First-principles data

According to r²SCAN ΔSCF on r²SCAN+rVV10 geometries, a Ge atom (bonded to 4 Co of the surface) of reacted GeCl4 (split into Ge (on Co) and 4 × Cl (on Co)) on pristine Co(0001) (coverage = 1.19/nm2) (remark: its lab check passed, but had no case like this; a 3p hole stands in for the 3d one; other products may be lower) has an E_B(Ge 3d5/2) (E_F = 0, calibrated to one experimental line) of 28.43 eV.